Computed values

Crystal & Space group & Case & Functional & Remark & Result & measured \\
\hline
Cs2VI3F & #71 & - & AM05 & - & density of states N(E) averaged over approximately EF ± 0.2 eV 0.419 states/eV per atom; spin polarization P close to the Fermi level 100 %; largest on-site spin moment 2.901 μB & - \\
RbKAuAs & #11 & - & DFT-HSE06 & - & calculated band gap Eg 1.55 eV & - \\
cubic In2O3 & - & - & HSE12s & - & calculated band gap Eg 2.91 eV & band gap = 2.6 eV \\
MgYZn2Pb & #119 & - & SCAN & doubtful: it includes the strain energy of another functional's geometry & formation energy from the elements -0.35 eV/atom & - \\
chalcopyrite CuBSe2 & #122 & (100) biaxial strain, ε = -3% & DFT-HSE06 & - & unit-cell edge length c 9.291 angstrom; density ρ 5.869 g cm⁻³; mean NN distance 2.138 angstrom; smallest first-neighbour distance of selenium 2.048 angstrom; distance from Se to its farthest first-shell neighbor 2.068 angstrom; relative change in the (100) interplanar spacing 2.901 % & - \\
half-Heusler TaPtGa & - & - & DFT-r2SCAN & - & a-axis length 6.020 angstrom; density ρ 13.57 g cm⁻³; mean NN distance 2.607 angstrom & - \\
CrAlGa3 & R-3m & - & DFT-HSE06 & doubtful: the cell and its end members may not have kept one structure & mixing enthalpy with respect to Im-3m CrGa4 and Im-3m CrAl4 -7.476 meV/atom & - \\
Ti6NbMoC4 & #160 & - & DFT-PBEsol & - & electrical resistivity at 300 K 51.7 μΩ·cm & - \\